- PtPdTl [C2/m]: r²SCAN mean atomic volume 17.4 Å3/atom